orthorhombic Ag2CdSnS2Se2 (space group Aem2) was studied in PET-MAD-S 1.6 (machine-learned potential), where its volume equals 26.6 Å³/atom.